With r²SCAN, we obtain for tetragonal Ir2RhV3 in P4/mmm, No. 123 a states at the Fermi level of 0.86 per eV per atom.
With r²SCAN, we obtain for monoclinic Bi2Ga4In5 in C2/m, No. 12 a reflectance (450 nm) of 75 %, a reflectance (550 nm) of 74 %, a reflectance (633 nm) of 73 % and a reflectance (650 nm) of 74 %.
Calculations on tetragonal BaInMg2Zn in I4mm, No. 107 with r²SCAN yield a field gradient Vzz (Ba) of 7.07 ×10²¹ V/m², a field gradient's asymmetry (Ba) of 0.00, a quadrupole coupling size (Ba) of 40.4 MHz, a highest NQR line (Ba) of 20.2 MHz, a field gradient Vzz (Mg) of -0.31 ×10²¹ V/m² and a field gradient's asymmetry (Mg) of 0.10.
Calculations on monoclinic Cl5O6Si2Y3 in C2/m, No. 12 with r²SCAN yield an elastic constant (C44) of 17.6 GPa, an elastic constant (C55) of 39.8 GPa, an elastic constant (C66) of 16.9 GPa, an elastic constant (C15) of -1.1 GPa, an elastic constant (C25) of -2.0 GPa and an elastic constant (C35) of 0.8 GPa.